Task: estimate the DFT-r2SCAN result for an In atom (bonded to 6 O; 3.66 Å from the defect) at interstitial H (charge +1; as a hydroxyl; nearest metals In at 2.4 Å, In at 2.4 Å, In at 2.7 Å, Ga at 2.7 Å and Ga at 2.9 Å) in amorphous In-Ga oxide (In:Ga = 2:1) (remark: not checked against measurements; a learned potential made the glass; without the cell's charged background, about 0.2 eV higher per unit of positive charge; with the core hole its sign may differ).
Answer: initial-state In 1s core-level shift (CLS) from the mean In binding energy in the defect-free film 0.10 eV and In 1s BE shift (initial state only, same atom, defective minus pristine) -0.01 eV

Q: What does HSE06-D3(BJ)//r²SCAN+rVV10 give for the ligand transfer F* + SiCl4 → Cl* + SiFCl3, which hands Cl to a top In atom (originally bonded to 3 O and 3 F) on F-covered bixbyite In$_2$O$_3$(111) with 3.4 F atoms per nm² (periodic surface cell, 1.78 nm² in area) (remark: r2SCAN+rVV10 missed its lab check on barriers; the reagent may bind far more strongly at the surface's O)?
A: The energy barrier from the adsorbed state is 0.72 eV and the E$_a$,overall (largest rise from any state to a later one, incl. desorption) is 0.72 eV.

Q: What does r²SCAN on r²SCAN+rVV10 geometries give for a C atom (bonded to 3 H and O) of intact adsorbed MeOH on fluorinated wurtzite ZnO(10-10) with 11.9 F per nm² (adsorbate coverage of 0.75 per nm²) (remark: the surface is metastable, as it has a lower form)?
A: The ground-state QTAIM charge of C is 0.40 e, the final-state partial charge on C from Bader analysis, including the charge of the core hole is -0.60 e and the increase in the adsorbate's Bader electron population with the core hole (an overestimate of the charge transfer) is 0.14.

Q: What does DFT-r2SCAN give for an O atom (bonded to 2 In and 1 Ga; 2.82 Å from the defect) at an O vacancy holding one H (charge +1; as H on metal; the missing O was bonded to 2 In, 1 Ga and 1 Zn; nearest metals In at 2.0 Å, Zn at 2.1 Å, In at 2.4 Å, Ga at 3.0 Å and Ga at 3.3 Å) in amorphous phase of In-Ga-Zn-O with 1:3:2 cation stoichiometry (remark: such values missed their lab check; a learned potential made the glass)?
A: The ¹⁷O quadrupole coupling constant (C_Q) is 5.13 MHz and the quadrupolar asymmetry parameter η$_Q$ is 0.78.

Task: estimate the binary-encounter-Bethe (BEB) theory on G0W0 levels//ωB97X-D3(BJ) result for gaseous SiMe (name: methylsilicon) (remark: not checked against measurements).
Answer: total electron ionization cross section at 50 eV 7.61 Å², total electron ionization cross section at 70 eV 7.52 Å², total electron ionization cross section at 100 eV 6.91 Å², total electron ionization cross section at 200 eV 5.07 Å², total electron ionization cross section at 500 eV 2.81 Å² and total electron ionization cross section at 1000 eV 1.66 Å²

Task: estimate the r²SCAN+rVV10//rev-vdW-DF2 result for an adlayer of EtCp on Al-terminated Ni2Al3(10-11) (slab area 1.93 × 10⁻¹⁴ cm² per cell) (remark: not checked against measurements; a forced packing, past saturation).
Answer: adlayer formation energy per adsorbate at 4.7/nm², with gaseous CH$_4$ and H$_2$ as reference states 7.38 eV

Task: estimate the DFT-r2SCAN result for a freestanding NW (wire axis ∥ [10-10], D = 1.03 nm) of Pt$_2$Al$_3$ (P-3m1) (38 atoms/cell, cell formula Al$_{22}$Pt$_{16}$, 300 K, I ∥ wire axis, site-projected within atomic spheres).
Answer: ballistic conductance fraction at undercoordinated sites 77.0 %

Q: What does r²SCAN+rVV10 give for Zn5 supported on 4H-SiC(0001) with one H bonded to every surface Si atom (most favorable lying-down configuration)?
A: The minimum Zn–Zn distance within the cluster is 2.63 Å, the shortest adsorbate–H(surface) distance is 2.69 Å, the Q$_{Bader}$ of the cluster is 0.11 e, the Hirshfeld-partitioned net spin moment on the supported cluster is 0.0 μ_B and the E$_{adh}$, frozen free-cluster reference (positive = bound) is 0.84 eV.

Task: estimate the RPBE ΔSCF on r²SCAN+rVV10 geometries result for a surface Mo atom (bonded to 2 O and 10 Mo, and to Cl of the adsorbate; 1.1 Å below the adsorbate-free surface's top heavy atom) beside intact adsorbed HfCp2Cl2 on Mo(110), with half a layer of O in threefold hollows (2×1) (coverage 0.89 per nm²) (remark: its lab check passed, but had no case like this).
Answer: Mo 3d5/2 core-level binding energy relative to E$_F$ (calibrated against one experimental peak) 228.27 eV and Mo 3d5/2 binding energy shift relative to the substrate peak 0.38 eV

Q: What does DFT-r2SCAN give for Cu solute in IrSi (iridium monosilicide) (Pnma) (rich limits from the elemental reference phases or the onset of spontaneous vacancy formation, neglecting secondary compound phases) (remark: this method missed its lab check)?
A: The activation energy for Si-vacancy-mediated diffusion at equilibrium under Ir-rich conditions, referenced to the most stable site is 2.87 eV and the activation energy for Si-vacancy-mediated diffusion at equilibrium under Si-rich conditions, referenced to the most stable site is 7.26 eV.

Task: estimate the PBEsol ΔSCF on r²SCAN+rVV10 geometries result for a C atom (in a molecule with no bond to the surface; bonded to 2 H, N and C; one of 3 alike) of intact adsorbed NEt3 on Si(100)-(2×1), with one OH and one H on each dimer, and every OH on the same side of the row (coverage 0.85 per nm²) (remark: the surface is metastable, as it has a lower form).
Answer: C 1s core ionization energy (relative to the vacuum level of the surface with no adsorbate, calibrated using one experimental peak) 290.49 eV

Q: What does HISS give for C on O's site near the interface of amorphous HfO2 on amorphous In3GaZn2O8 (0.5 Å into the amorphous In3GaZn2O8 from interface 1) (remark: one site in one model; the glass itself may hold the carrier; the defect moves or rebonds away from this site; includes a wider rearrangement of the stack; the same calculation in HSE06 missed its lab check)?
A: The (+6/+2) charge transition level above the a-In$_3$GaZn$_2$O$_8$ VBM is 3.01 eV.

Q: What does HSE06-D3(BJ) on r²SCAN+rVV10 geometries give for a single bromine atom on a pristine suspended graphene membrane (remark: r2SCAN+rVV10 missed the one such barrier measured; bonds of the sheet break open; the atom probably desorbs more easily than it passes; partly strain, at r2SCAN+rVV10's lattice constant)?
A: The barrier to cross the sheet from the site where it first adsorbs is 15.41 eV.

Q: What does DFT-r2SCAN give for Os migration by the vacancy mechanism in TaN (P-6m2) (on Ta's site, paired with a vacancy of Ta)?
A: The Bader charge of Os in the lowest-energy configuration is 0.55 e, the m_Os, lowest-energy state is 0 μ_B, the defect-induced volume change upon relaxation, lowest-energy state is -2.9 Å3 and the shortest Os–N interatomic distance in the most stable configuration is 1.94 Å.

Q: What does r²SCAN+rVV10 give for a short-circuited W(110)/ZrO$_2$(001)/W(110) capacitor with a polar Pca2_1 film (8 cation planes thick, bcc W strained to fit the film, abrupt single-domain model, polarization counted from cubic fluorite, with 1/2 O added and 1/2 H added for each outermost cation at its top interface, polarized toward the top interface, at the interface that the polarization points toward) (remark: not checked against measurements)?
A: The film–electrode spacing, measured from the outermost cations to the first electrode plane is 2.76 Å, the rumpling of the electrode's first atomic plane is 0.38 Å, the areal Bader charge density of the nearer half of the electrode is 5.06 e/nm², the mean H Bader charge (outermost H sites of the film) is -0.48 e, the mean O Bader charge (outermost O sites of the film) is -1.26 e and the maximum H–cation rumpling at the film's termination (positive for H outward) is 1.33 Å.

Task: estimate the DFT-HSE06 result for gold on the gallium site in cubic gallium arsenide (charge +1, spin 3/2, about C3v symmetry, nucleus: As with 4 Ga at 2.45 to 2.46 Å, 6.21 Å from the atom with the most spin, mean of 3 alike) (remark: the ground state is unsure; rough, as it's sensitive to the k-mesh).
Answer: quadrupole coupling constant e²qQ/h of ⁷⁵As 18.2 MHz and electric field gradient asymmetry parameter 0.05